Simulation summary

amorphous multicomponent oxide with In, Ga and Zn cations in a mole ratio of 2:1:2, O atom (bonded to 2 In and 1 Ga; 3.48 Å from the defect) at an O vacancy (charge 0; the missing O was bonded to 2 In and 1 Zn; nearest metals In at 1.9 Å, Zn at 2.3 Å, Zn at 2.6 Å, In at 2.7 Å and Zn at 3.2 Å) by HSE06 on r2SCAN geometries (remark: such values missed their lab check; a learned potential made the glass; it may ionize in a larger cell) → ¹⁷O NMR quadrupolar coupling parameter C_Q 5.38 MHz
(2×1)-reconstructed Si(100) carrying one F on every dimer atom, etch step (*Si)2(*SiF)GeF + HF(g) → (*Si)2GeF2 + *SiHF (HF breaking the Ge-Si dimer bond; Ge in place of the reacting Si atom), 1.18 nm² cell by RPBE//r2SCAN+rVV10 (remark: r2SCAN+rVV10 missed its lab check on barriers) → activation energy from the adsorbed state 1.62 eV
amorphous indium gallium oxide with an atomic In:Ga ratio of 1:1, O atom (bonded to 2 In and 1 Ga; 2.82 Å from the defect) at two interstitial H from a split H2 (charge 0; as one H on metal and a hydroxyl; the metals nearest to either H are In at 1.8 Å, Ga at 2.3 Å, In at 2.7 Å, In at 2.7 Å and In at 2.8 Å) by DFT-r2SCAN (remark: not checked against measurements; a learned potential made the glass; with the core hole its sign may differ) → initial-state O 1s core-level shift (CLS) from the mean O binding energy in the defect-free film -0.63 eV, initial-state O 1s core-level binding energy shift relative to the same atom in the defect-free structure -0.40 eV
dissociation of adsorbed CH3CH2CH2C into adsorbed CH3CH2CHC and H on Si/Ti-terminated C54 TiSi2(131) (a < b < c setting) by RPBE//rev-vdW-DF2 → activation energy (E_a) relative to the adsorbed reactant state 0.56 eV
RuCl4 adsorbed on Ru(0001) with an B precoverage of 23.6 nm⁻², 1.02 nm² cell by optB88-vdW//rev-vdW-DF2 (remark: the same calculation in rev-vdW-DF2 missed its lab check on clean surfaces; the surface itself rearranges; a bond is so stretched that an adsorbate may be little more than its pieces; an adsorbed state may be short-lived; the layer has a lower arrangement that the search missed; the search may have missed a lower arrangement of the layer) → adsorption energy (negative values indicate binding) -4.44 eV
a single Sn adatom on TiN(111), with a full layer of NH in the places of the next N by r2SCAN+rVV10 (remark: an idealized termination) → d_min(adatom–N) at the lowest-energy adsorption site 2.17 Å, height above the topmost atom of the clean surface at the most stable adsorption site 0.50 Å, Bader charge at the preferred adsorption site 1.15 e, magnitude of the adatom's Hirshfeld magnetic moment (spin only) at the lowest-energy site 0.00 μ_B
third intermediate in the aqueous cleavage of the Si-N bond of Si(NHSiH3)F2-NHSiH3 (a cluster model of silicon nitride) by HF2⁻ with NH4⁺, 3 further explicit waters, etchant at 1 mol/L, its parts already together, associative path; at this point: adduct by ωB97M-V/SMD//B3LYP-D4 → Wiberg bond order (WBO) of the silicon–nitrogen bond to the leaving group 0.62, q_IAO(central Si) 1.91 e, intrinsic atomic orbital (IAO) charge of the departing nitrogen -1.17 e
magnesium monoxide, Co substituting for Mg, charge 0, spin 3/2, about D2h symmetry, nucleus: Mg with 6 O at 2.09 to 2.10 Å, 4.21 Å from the atom with the most spin, mean of 6 alike by r2SCAN on HSE06 geometries → magnesium-25 quadrupole coupling constant eQV_zz/h -0.28 MHz, net spin within the atom's Voronoi cell 0.004 electrons